Simulation summary

We ran DFT-r2SCAN on the (10-11) surface of Pt2Ag3 in R-3m (9.6 Å film) and found that its electronic density of states near the Fermi level (within about 0.2 eV) is 0.469 states/eV per atom.
We ran r2SCAN+D3(BJ)+SOC on the (010) surface of Hf2N in Pnnm (10.9 Å film) and found that its electronic density of states near the Fermi level (within about 0.2 eV) is 0.619 states/eV per atom.
We ran DFT-r2SCAN on the (0001) surface of La2Pd6P in R-3m (22.6 Å film) and found that its electronic density of states near the Fermi level (within about 0.2 eV) is 0.469 states/eV per atom.
We ran MS0 on Ge2Te3 in P-31m and found that its electronic density of states near the Fermi level (within about 0.2 eV) is 0.381 states/eV per atom.
We ran DFT-PBEsol on the (110) surface of VNi2Al in P4/mmm (5.6 Å film) and found that its electronic density of states near the Fermi level (within about 0.2 eV) is 0.916 states/eV per atom.
We ran DFT-PBEsol on the (001) surface of Ti2Sn in Cmcm (11.1 Å film) and found that its electronic density of states near the Fermi level (within about 0.2 eV) is 1.448 states/eV per atom.
We ran DFT-PBEsol on the (11-20) surface of Ir3Co in R-3m (8.0 Å film) and found that its electronic density of states near the Fermi level (within about 0.2 eV) is 1.352 states/eV per atom, its spin polarisation near the Fermi level is -10.75 % and its maximum local spin moment is 1.833 μB.
We ran DFT-r2SCAN on the (010) surface of BaPd2SnSb in P21/m (4.7 Å film) and found that its electronic density of states near the Fermi level (within about 0.2 eV) is 0.713 states/eV per atom.
We ran DFT-HSE06 on the (10-11) surface of Au3Ag2In3 in P63/mcm (11.0 Å film) and found that its electronic density of states near the Fermi level (within about 0.2 eV) is 0.282 states/eV per atom.
When the (100) surface of Y3AsS2 in Immm (5.9 Å film) is calculated with r2SCAN+rVV10, the electronic density of states near the Fermi level (within about 0.2 eV) is 0.350 states/eV per atom.
When a 2D sheet of TaSiTe in P4/nmm (2 layers) is calculated with DFT (LDA), the electronic density of states near the Fermi level (within about 0.2 eV) is 0.431 states/eV per atom.
When TiMoN2 in P-3m1 is calculated with DFT (LDA), the electronic density of states near the Fermi level (within about 0.2 eV) is 0.319 states/eV per atom and the mean Fermi velocity ⟨vF⟩ is 3.279 10⁵ m/s.
We ran DFT-r2SCAN on the (010) surface of V4NiGa in Cmmm (18.6 Å film) and found that its electronic density of states near the Fermi level (within about 0.2 eV) is 0.927 states/eV per atom.
When AgCu2Al2 in P4/mbm is calculated with DFT-HSE06, the electronic density of states near the Fermi level (within about 0.2 eV) is 0.179 states/eV per atom.
When the (001) surface of AuSn3Sb in P21/c (5.9 Å film) is calculated with DFT-PBEsol (remark: doubtful), the electronic density of states near the Fermi level (within about 0.2 eV) is 0.491 states/eV per atom.
We ran vdW-DF2 on the (0001) surface of ZrTi6Ge4 in R-3m (21.1 Å film) and found that its electronic density of states near the Fermi level (within about 0.2 eV) is 1.122 states/eV per atom.
When the (001) surface of SrMg3Cu in P21/m (13.7 Å film) is calculated with HISS, the electronic density of states near the Fermi level (within about 0.2 eV) is 0.555 states/eV per atom.
We ran HISS on a slab cut parallel to the (001) plane of Ni2Al5 (about 10 Å thick) and found that its electronic density of states near the Fermi level (within about 0.2 eV) is 0.275 states/eV per atom.
We ran PBEsol+SOC on the (100) surface of PuOs2Si2 in I4/mmm (8.2 Å film) and found that its electronic density of states near the Fermi level (within about 0.2 eV) is 1.730 states/eV per atom, its maximum local spin moment is 4.684 μB and its maximum absolute local orbital moment is 2.793 μB.
We ran DFT-HSE06 on the (11-20) surface of Ba2PtNi in R3m (8.6 Å film) and found that its electronic density of states near the Fermi level (within about 0.2 eV) is 0.638 states/eV per atom, its spin polarisation near the Fermi level is 7.76 % and its maximum local spin moment is 0.936 μB.
We ran DFT-PBEsol on the (11-20) surface of La4N2O in R-3m (9.1 Å film) and found that its electronic density of states near the Fermi level (within about 0.2 eV) is 0.606 states/eV per atom.
We ran r2SCAN+rVV10 on ZrTa2C in Cmmm and found that its electronic density of states near the Fermi level (within about 0.2 eV) is 0.516 states/eV per atom and its mean Fermi velocity ⟨vF⟩ is 4.144 10⁵ m/s.
When a slab cut parallel to the (101) plane of Pd4Si (about 9 Å thick, with Ag for the outermost Pd) is calculated with DFT-PBEsol, the electronic density of states near the Fermi level (within about 0.2 eV) is 0.378 states/eV per atom.
We ran DFT-HSE06 on the (110) surface of Ag3Cu2 in I4/mmm (4.0 Å film) (remark: doubtful) and found that its electronic density of states near the Fermi level (within about 0.2 eV) is 0.216 states/eV per atom.